ScAgZn2 (F-43m), neutral Sc vacancy, 32-atom cell by GGA-PBEsol -> mean density of states in a window of roughly ±0.4 eV centred on EF 0.431 states/eV per atom